Computed values

With r²SCAN+rVV10, we obtain for α-PbO₂ a daylight transmittance at a film thickness of 10 nm of 70 %, a Q_LSP (−ε′/ε″) at 1550 nm of 0.00, a reflectance R at λ = 1550 nm of 22 % and an absolute reflectance anisotropy between polarizations at 1550 nm of 3 points.
With r²SCAN+rVV10, we obtain for SnBi4Sb4Se in I4 a daylight transmittance at a film thickness of 10 nm of 11 %, a Q_LSP (−ε′/ε″) at 633 nm of 0.60, a reflectance R at λ = 633 nm of 81 %, an absolute reflectance anisotropy between polarizations at 633 nm of 13 points, a mean imaginary relative permittivity ε″ due to interband transitions in the 800–2500 nm range of 95.3 and a mean absorption cross section per unit volume of a small sphere in water at wavelengths from 700 to 1350 nm of 1.3 μm² per μm³.
With r²SCAN+rVV10, we obtain for tetragonal Sn₃Ge in P4̄m2, no. 115 a daylight transmittance at a film thickness of 10 nm of 29 %, a Q_LSP (−ε′/ε″) at 1064 nm of 0.00, a reflectance R at λ = 1064 nm of 48 % and an absolute reflectance anisotropy between polarizations at 1064 nm of 1 points.
Calculations on monoclinic Cu₂ZnGeTe₃S in Cm, no. 8 with r²SCAN+rVV10 yield a daylight transmittance at a film thickness of 10 nm of 54 %, a Q_LSP (−ε′/ε″) at 633 nm of 0.00, a reflectance R at λ = 633 nm of 29 %, an absolute reflectance anisotropy between polarizations at 633 nm of 3 points, a mean imaginary relative permittivity ε″ due to interband transitions in the 800–2500 nm range of 6.1 and a mean absorption cross section per unit volume of a small sphere in water at wavelengths from 700 to 1350 nm of 4.0 μm² per μm³.
Calculations on rhombohedral Sc₂SeS in R3m, no. 160 with r²SCAN yield a daylight transmittance at a film thickness of 10 nm of 54 %, a Q_LSP (−ε′/ε″) at 633 nm of 0.63, a reflectance R at λ = 633 nm of 56 %, an absolute reflectance anisotropy between polarizations at 633 nm of 9 points, a mean imaginary relative permittivity ε″ due to interband transitions in the 800–2500 nm range of 37.5 and a mean absorption cross section per unit volume of a small sphere in water at wavelengths from 700 to 1350 nm of 6.6 μm² per μm³.
With r²SCAN, we obtain for triclinic TaS₃ in P1̄, no. 2 a daylight transmittance at a film thickness of 10 nm of 52 %, a Q_LSP (−ε′/ε″) at 633 nm of 0.00, a reflectance R at λ = 633 nm of 32 % and an absolute reflectance anisotropy between polarizations at 633 nm of 15 points.
Calculations on orthorhombic Hg₄Se₃S in Pmn2₁, no. 31 with r²SCAN+rVV10 yield a daylight transmittance at a film thickness of 10 nm of 56 %, a Q_LSP (−ε′/ε″) at 1064 nm of 0.00, a reflectance R at λ = 1064 nm of 27 % and an absolute reflectance anisotropy between polarizations at 1064 nm of 0 points.
Calculations on monoclinic SnBi₆Sb₂Se in C2, no. 5 with r²SCAN+rVV10 yield a daylight transmittance at a film thickness of 10 nm of 13 %, a Q_LSP (−ε′/ε″) at 633 nm of 0.69, a reflectance R at λ = 633 nm of 81 %, an absolute reflectance anisotropy between polarizations at 633 nm of 15 points, a mean imaginary relative permittivity ε″ due to interband transitions in the 800–2500 nm range of 101.8 and a mean absorption cross section per unit volume of a small sphere in water at wavelengths from 700 to 1350 nm of 1.3 μm² per μm³.
With r²SCAN, we obtain for orthorhombic CrO₂ in Pnma, no. 62 a daylight transmittance at a film thickness of 10 nm of 84 %, a Q_LSP (−ε′/ε″) at 633 nm of 0.00, a reflectance R at λ = 633 nm of 11 %, an absolute reflectance anisotropy between polarizations at 633 nm of 6 points and a redness minus yellowness (a* − b*) of 17.
With r²SCAN, we obtain for monoclinic KTe₂ in C2/c, no. 15 a daylight transmittance at a film thickness of 10 nm of 54 %, a Q_LSP (−ε′/ε″) at 633 nm of 1.81, a reflectance R at λ = 633 nm of 60 % and an absolute reflectance anisotropy between polarizations at 633 nm of 73 points.
With r²SCAN+rVV10, we obtain for TiTe5 in Cmcm a daylight transmittance at a film thickness of 10 nm of 33 %, a Q_LSP (−ε′/ε″) at 633 nm of 0.00, a reflectance R at λ = 633 nm of 43 % and an absolute reflectance anisotropy between polarizations at 633 nm of 18 points.
Calculations on monoclinic TaSe₃ in P2₁/m, no. 11 with r²SCAN yield a daylight transmittance at a film thickness of 10 nm of 58 %, a Q_LSP (−ε′/ε″) at 633 nm of 0.00, a reflectance R at λ = 633 nm of 41 % and an absolute reflectance anisotropy between polarizations at 633 nm of 40 points.
Calculations on WC-type NbN with r²SCAN yield a daylight transmittance at a film thickness of 10 nm of 28 %, a Q_LSP (−ε′/ε″) at 633 nm of 0.00, a reflectance R at λ = 633 nm of 43 % and an absolute reflectance anisotropy between polarizations at 633 nm of 8 points.
With r²SCAN+rVV10, we obtain for rhombohedral Bi₄SeS₂ in R3̄m, no. 166 a daylight transmittance at a film thickness of 10 nm of 26 %, a Q_LSP (−ε′/ε″) at 633 nm of 0.00, a reflectance R at λ = 633 nm of 42 %, an absolute reflectance anisotropy between polarizations at 633 nm of 3 points, a mean imaginary relative permittivity ε″ due to interband transitions in the 800–2500 nm range of 20.4 and a mean absorption cross section per unit volume of a small sphere in water at wavelengths from 700 to 1350 nm of 4.5 μm² per μm³.
Calculations on trigonal LiZrTe₂ in P3̄m1, no. 164 with r²SCAN+D4 yield a daylight transmittance at a film thickness of 10 nm of 68 %, a width of the photon-energy range with indefinite permittivity of 0.30 eV, a C* (CIE L*C*h) of 13, a color coordinate L* of 57, an a* (redness/greenness) of 12 and a CIE b* of 6.
With r²SCAN+D4, we obtain for TiSe5 in P21/m a daylight transmittance at a film thickness of 10 nm of 45 %, a width of the photon-energy range with indefinite permittivity of 0.00 eV, a C* (CIE L*C*h) of 8, a color coordinate L* of 70, an a* (redness/greenness) of 3 and a CIE b* of 8.